Compound, Symmetry, Functional, Result
tetragonal ordered ScIn0.5Ga0.5, P4/mmm, r2SCAN, calculated energy gap 0.0 eV
Mn2GeTe3, R-3m, r2SCAN+rVV10, formation energy from the elements -0.4 eV atom⁻¹
tetragonal UFe2Si2, I4/mmm, PBE, total magnetic moment per atom 0.0 μ_B/atom
Eu2RuRh4B4, Fmmm, r2SCAN, volume 14 Å^3/atom
triclinic NaHP2O6, P-1, PBE, calculated direct band gap 5.37 eV
orthorhombic Ta3MoB2, Amm2, r2SCAN, total magnetic moment per atom 0.0 μ_B/atom
clinobarylite (BaBe2Si2O7), -, r2SCAN, calculated energy gap 6.6 eV
LuTa2WB8, P6/mmm, r2SCAN, total magnetic moment per atom 0.0 μ_B/atom
triclinic Hf5Ni4Rh2As6, P1, r2SCAN, crystal density 9.83 g/cc; energy above the lowest-energy combination of other phases 42 meV/atom; E_coh per atom 5.46 eV atom⁻¹
orthorhombic Ba7O2(O2)5, Cmcm, r2SCAN, total magnetic moment per atom 0.0 μ_B/atom
orthorhombic Li3PS4, Pmn21, HSE06, formation energy from the elements -1.0 eV atom⁻¹
SrLaTiO4, P4/nmm, r2SCAN, formation energy from the elements -3.4 eV atom⁻¹